When the gas-phase ion-pair formation e⁻ + InCl3(thf) → InCl3⁻ + THF⁺ + e⁻ (thf: tetrahydrofuran) is calculated with r2SCAN-D4//ωB97X-D3(BJ) (remark: not checked against measurements), the thermodynamic threshold (T = 0 K) is 7.55 eV.